Simulation summary

At the r2SCAN+rVV10 level, the reaction Zr* + 4 F* + 2 HBr(g) → Zr vacancy + ZrF2Br2(g) + 2 HF(g) at a top Zr atom (originally bonded to 6 F) on a-ZrF4 (1.39 nm² cell) (remark: this method missed its lab check on which materials etch; one site of one small amorphous model) shows an overall ΔE per removed atom of 3.33 eV.